Simulation summary

Crystal & Symmetry & Case & Method & Result \\
\hline
orthorhombic B$_3$CsNi$_3$ & Cmcm & - & r2SCAN & surface energy of the most stable facet and termination 0.02 J/m² \\
tetragonal Ga$_4$HfV$_2$ & I4/mmm & (101) facet & r2SCAN & work function φ 4.61 eV \\